TaGe in Cmmm
functional: HSE
density of states within about 0.4 eV of the Fermi level: 0.509 states/eV per atom

ordered Mg0.25Zn0.75S0.5Te0.5 in No. 5
functional: GGA-PBEsol
hole mass (harmonic mean over directions): 0.349 m_e
shear modulus (Hill average): 23.52 GPa
Young's modulus (Hill average): 62.09 GPa
highest zone-centre vibration of the computed cell: 349.3 cm⁻¹
energy of mixing from Mg2STe and Zn2STe in the I-42d structure: 8.883 meV/atom
Poisson's ratio (Hill average): 0.320